Computed values

formula & symmetry & case & theory & result \\
\hline
MnHgSe2(11-20) surface & R-3m, No. 166 & 6.7-Å-thick slab & HSE06 & WF 5.2 eV \\
MgSc2MnO6(11-20) surface & R-3, No. 148 & 5.3-Å-thick slab & r²SCAN+rVV10 & maximum local spin moment 2.502 Bohr magnetons \\